First-principles data

| compound | case | method | remark | ΔE_B(Ni 2p3/2) relative to the substrate line [eV] |
|---|---|---|---|---|
| pristine (010) facet of Pnma NiSi (smallest lattice constant b) | surface Ni atom (bonded to H and 4 Si, and to Si of the adsorbate; 0.2 Å above the adsorbate-free surface's top heavy atom) beside intact adsorbed SiH2(NMe2)2, θ = 0.89 nm⁻² | RPBE ΔSCF on r2SCAN+rVV10 geometries | its lab check passed, but had no case like this; the thin slab distorts; the surface is metastable, as it has a lower form | -0.04 |